DFT results

Br2LaZr (R3m), +1% biaxial strain in (0001), no Poisson relaxation
functional: PBE+D3(BJ)
remark: doubtful: the average over energy may be far from the value at the Fermi level itself, and can even change the other way
density of electronic states g(E) within roughly 0.2 eV on either side of the Fermi level: 1.143 states/eV per atom

CoNiSi2 (P21), uniaxial strain ∥ [100]: -3%
functional: PBEsol
longest Ni–neighbour distance in the first coordination sphere: 2.749 Å
mean strain normal to the load axis: 1.002 %

B13C2 (R-3m), 8 GPa
functional: r2SCAN
volume: 7.2 Å^3/atom

BiGa3LiTl3 (P4mm), under +2.4% shear between [110] and [001]
functional: PBEsol
remark: doubtful
density of electronic states g(E) within roughly 0.2 eV on either side of the Fermi level: 0.267 states/eV per atom

As2Ga3P (Cc), ε_biax = +1.5% in the (010) plane
functional: r2SCAN
average electron effective mass: 0.07 m0

ScInN2 (R-3m)
functional: LAK
calculated smallest direct gap: 2.136 eV

AlGa2InN6Y2 (P1), P1 ordering, 50% unlike pairs
functional: PBE
volume: 14.1 Å^3/atom

La2S2Te (I4/mmm), 6 GPa
functional: PET-OMat-S (machine-learned potential)
volume: 27.0 Å^3/atom

Mn2Te3 (R-3c), -0.8% biaxial strain in the (0001) plane
functional: r2SCAN
calculated band gap: 0.00 eV

Cu2AlGaO4 (P-3m1)
functional: WC
average electron effective mass: 0.55 m0

BaPb2As2O8 (P1), -1% biaxial strain in the (010) plane
functional: SevenNet-l3i5 (machine-learned potential)
volume: 16.2 Å^3/atom

HfO6Sr2Zr (P4/mmm), same cell size and shape as Ba2ZrHfO6
functional: PBE
lowest q = 0 optical phonon frequency ν_opt (minus sign if imaginary): -135.7 cm⁻¹
one-third of the trace of the high-frequency dielectric tensor: 4.491
static refractive index n(0) averaged over directions: 2.119
optical birefringence (extraordinary minus ordinary): 0.001

Pb2SSe (P4/nmm)
functional: LDA
ΔEf: -0.56 eV/atom

rhombohedral KNbO3 (R3m), +2% uniaxial strain along [0001]
functional: LDA
E(ε) − E(0): 3.228 meV atom⁻¹
σ (uniaxial, tension positive): 4.159 GPa

stannite-type CuGaS4Zn2
functional: r²SCANh
calculated smallest direct gap: 2.549 eV

LuO8Ta2Y (C2), ε_biax = -2.4% in the (001) plane
functional: r2SCAN
calculated smallest direct gap: 4.531 eV